Calculated properties

Q: What does r2SCAN on HSE06 geometries give for the Hᵢ-Sr_Hf complex in ordered Hf₀.₅Zr₀.₅O₂ [Pc] (polar orthorhombic phase, Hf and Zr in alternate (001) planes, charge 0, spin 1/2, about C1 symmetry, nucleus: Zr with 7 O at 2.02 to 2.29 Å, 4.02 Å from the atom with the most spin) (remark: this charge is never the stable one; the isotropic part is numerically unsure by about 3 MHz; the isotropic part lacks core polarization; in a test radical the isotropic part was over 25% off the all-electron value)?
A: The isotropic ⁹¹Zr hyperfine coupling a is -14.7 MHz.